DFT results

hexagonal SeV in P6₃/mmc was studied in DFT-HSE06 (remark: not the ground state), where its largest spin moment on one atom equals 2.671 μB. Ti substituting for La in LaVO4 in P21/c (1 in 4) was studied in DFT-r2SCAN, where its net spin moment of the cell equals 1 μB and its largest spin moment on one atom equals 0.617 μB.